According to MACE-MPA-0 (machine-learned potential), Ni5Ge (space group C2/m) has a volume of 11.2 Å^3/atom.